First-principles data

Calculations on an O atom (neighbours Ga at 1.82 Å (which has 3 O), Ga at 1.89 Å (4 O), In at 2.22 Å (5 O); 2.98 Å from the defect) at an O vacancy (charge +2; the missing O was bonded to 1 Ga and 2 Zn; nearest metals Ga at 2.5 Å, Zn at 2.8 Å, Zn at 2.9 Å, In at 3.0 Å and Ga at 3.7 Å) in amorphous InGaZnO4 of low density (4.75 g/cm³) (1 eV broadening, energy scale calibrated to ZnO's measured peak) with r2SCAN with half a core hole (remark: such values missed their lab check; a learned potential made the glass) yield an energy position of peak 5 of 5 in the O K-edge X-ray absorption near-edge structure of 543.8 eV.